First-principles data

Within DFT (r2SCAN), Zr diffusion along the coincidence interface of Mo(001) with TiN(001) (commensurate 8:9 interface supercell, rotated 45°, TiN strained -0.7%/-0.7%) (remark: this method missed its lab check; an idealized interface) is found to have an energy of substitutional Zr relative to the lowest-energy Zr configuration there of 0.00 eV and an energy of the Zr_Mo–v_Mo pair above the most favourable Zr configuration there of 1.01 eV.